Simulation summary

Compound  Symmetry  Theory  Computed electronic energy gap E_g in the G0W0 approximation [eV]
Li4O(OH)2  I4/mmm  G0W0@r²SCAN  7.48
LaAcN2  Pmm2  G0W0@r²SCAN  1.20
GeSiS3  P-1  G0W0@r²SCAN  2.44
SrPtO3  Pbca  G0W0@r²SCAN  3.96
Cs2BeI4  C2/m  G0W0@r²SCAN  5.85
BiScSnO6  P4_2nm  G0W0@r²SCAN  2.62
cadmium hydroxide chloride (Cd(OH)Cl)  P-3m1  G0W0@r²SCAN  4.44
TiTeO5  P21/c  G0W0@r²SCAN  4.01